First-principles data

the gas-phase ligand exchange Sb(N(CH3)2)3 + SiH2Cl2 → Sb(N(CH3)2)2Cl + SiH2ClN(CH3)2 by ωB97X-D3(BJ) => reaction entropy at 298 K and 1 bar 19.1 J/(mol K), zero-point contribution to the reaction enthalpy 2.6 kJ/mol
an extra C atom in amorphous Ru72B28, in one cell, at the highest saddle of the easiest endless path, with nearby atoms Ru 1.92, Ru 1.96, Ru 2.01, Ru 2.03, Ru 2.05 Å away, without zero-point energy by RPBE on rescaled r²SCAN geometries (remark: not checked against measurements; a site's energy may be too low, if the glass itself settled; a most stable site has a host atom moved to another place, and a lower one may have been missed; for H in metallic glasses such barriers are mostly above the measured ones; a learned potential made the glass) => activation energy of diffusion 1.73 eV